PBEsol+DMFT predicts that Si_Al in RuFeAl₂ (space group Fm3̄m) (1 of 16 replaced) (remark: doubtful: the result may owe much to the strain of another method's geometry) has a max. long-lived d moment (PM state) of 1.560 Bohr magnetons and a max. instantaneous d moment of 2.123 Bohr magnetons.
PBEsol+DMFT predicts that a vanadium-for-Nb substitution in L21 NbCo₂Al (1 of 8 replaced) has a max. long-lived d moment (PM state) of 0.597 Bohr magnetons and a max. instantaneous d moment of 1.847 Bohr magnetons.
PBEsol+DMFT predicts that NaRuO₃ (space group C2/m) has a max. long-lived d moment (PM state) of 0.373 Bohr magnetons, a max. instantaneous d moment of 1.724 Bohr magnetons and a quasiparticle mass enhancement factor m*/mb of 1.403.
PBEsol+DMFT gives a (101)-oriented WRu₃Si₂ surface (space group P4/mmm) (t_film = 11.0 Å) a max. long-lived d moment (PM state) of 0.104 Bohr magnetons, a max. instantaneous d moment of 1.489 Bohr magnetons and a quasiparticle mass enhancement factor m*/mb of 1.078.
PBEsol+DMFT predicts that a neutral In vacancy (next to 3 Cu, 6 In and 2 Ni) in NiCuIn3 (space group P3m1) (30-atom cell) has a max. long-lived d moment (PM state) of 0.038 Bohr magnetons and a max. instantaneous d moment of 0.946 Bohr magnetons.
PBEsol+DMFT predicts that Na2CoSe2 (space group Ibam) (remark: not the ground state) has a max. long-lived d moment (PM state) of 1.834 Bohr magnetons and a max. instantaneous d moment of 2.062 Bohr magnetons.
PBEsol+DMFT gives PtPd₃P (space group C2/m) a max. long-lived d moment (PM state) of 0.012 Bohr magnetons, a max. instantaneous d moment of 0.738 Bohr magnetons and a quasiparticle mass enhancement factor m*/mb of 1.035.
PBEsol+DMFT predicts that the (100) surface of Cd4FeOSe4 (space group I-4) (4.5 Å film) has a max. long-lived d moment (PM state) of 3.334 Bohr magnetons and a max. instantaneous d moment of 3.410 Bohr magnetons.
PBEsol+DMFT predicts that Sn substituting for Al (next to 6 Al, 4 Co and 4 Cu) in RuCoCu2Al4 (space group P4mm) (1 in 16) has a max. long-lived d moment (PM state) of 0.245 Bohr magnetons and a max. instantaneous d moment of 1.338 Bohr magnetons.
PBEsol+DMFT predicts that BaCaRh₆Ge₄ (space group P6/mmm) has a max. long-lived d moment (PM state) of 0.052 Bohr magnetons, a max. instantaneous d moment of 1.125 Bohr magnetons and a quasiparticle mass enhancement factor m*/mb of 1.079.
PBEsol+DMFT predicts that Cr substituting for Fe in Cu3FeSe4 (space group P-43m) (1 in 4) has a max. long-lived d moment (PM state) of 2.497 Bohr magnetons and a max. instantaneous d moment of 2.790 Bohr magnetons.
PBEsol+DMFT gives a (0001) film of RuIr₂Co₂ (≈10-Å-thick layer with the outermost Ir substituted by Ag, indices in the ordered crystal's lattice basis) a max. long-lived d moment (PM state) of 0.707 Bohr magnetons, a max. instantaneous d moment of 1.613 Bohr magnetons and a quasiparticle mass enhancement factor m*/mb of 1.920.
PBEsol+DMFT predicts that Fe₃Ga (space group Pm3̄n) has a max. long-lived d moment (PM state) of 1.719 Bohr magnetons and a max. instantaneous d moment of 2.324 Bohr magnetons.
PBEsol+DMFT gives the (100) surface of Sr2Ti2Bi2OF2 (space group I4/mmm) (4.1 Å film) a max. long-lived d moment (PM state) of 0.754 Bohr magnetons, a max. instantaneous d moment of 1.615 Bohr magnetons and a quasiparticle mass enhancement factor m*/mb of 1.841.
PBEsol+DMFT gives Nb_W in WMo₂VTe₈ (space group P6̄m2) (1 of 4 replaced) a max. long-lived d moment (PM state) of 0.793 Bohr magnetons and a max. instantaneous d moment of 2.021 Bohr magnetons.
PBEsol+DMFT predicts that MnPt4Ni5 (space group P4/m) has a max. long-lived d moment (PM state) of 3.748 Bohr magnetons and a max. instantaneous d moment of 3.877 Bohr magnetons.
PBEsol+DMFT predicts that a (100) film of IrB (thickness ~8 Å, Co replacing the outermost Ir atoms) has a max. long-lived d moment (PM state) of 0.430 Bohr magnetons, a max. instantaneous d moment of 1.498 Bohr magnetons and a quasiparticle mass enhancement factor m*/mb of 1.409.
PBEsol+DMFT gives Ga_Fe in FeAl (space group Pm3̄m) (1 of 16 replaced) a max. long-lived d moment (PM state) of 0.855 Bohr magnetons and a max. instantaneous d moment of 1.821 Bohr magnetons.
PBEsol+DMFT gives FeCoPtNi (space group R3m) a max. long-lived d moment (PM state) of 2.283 Bohr magnetons and a max. instantaneous d moment of 2.639 Bohr magnetons.
PBEsol+DMFT predicts that Ir_Rh in RhCo₄Al₅ (space group P4/mmm) (1 of 4 replaced) has a max. long-lived d moment (PM state) of 0.193 Bohr magnetons and a max. instantaneous d moment of 1.334 Bohr magnetons.
PBEsol+DMFT gives Nb₂MoCrN₄ (space group Pm) a max. long-lived d moment (PM state) of 2.255 Bohr magnetons and a max. instantaneous d moment of 2.697 Bohr magnetons.
PBEsol+DMFT predicts that a neutral O vacancy (4-fold site) in CaCr2HfO6 (space group R3) (40-atom cell) has a max. long-lived d moment (PM state) of 3.716 Bohr magnetons and a max. instantaneous d moment of 3.808 Bohr magnetons.
PBEsol+DMFT gives MnGaAl₂ (space group I4/mmm) a max. long-lived d moment (PM state) of 1.954 Bohr magnetons and a max. instantaneous d moment of 2.575 Bohr magnetons.
PBEsol+DMFT gives the (11-20) surface of MoRhCo2 (space group P3m1) (4.0 Å film) a max. long-lived d moment (PM state) of 1.643 Bohr magnetons, a max. instantaneous d moment of 1.896 Bohr magnetons and a quasiparticle mass enhancement factor m*/mb of 4.075.